* Cs2AgF4 (Cmce, No. 64): r2SCAN+D4 Ag spin magnetic moment ms 0.56 μB